DFT results

- post-perovskite calcium iridate, neutral iridium vacancy (V_{Ir}), Ir-rich: DFT-r2SCAN unrelaxed defect formation energy 5.64 eV, total magnetic moment change ΔM 1.4 μB
- cubic gallium mononitride, neutral nitrogen vacancy (V_{N}), N-rich: DFT-r2SCAN unrelaxed defect formation energy 3.82 eV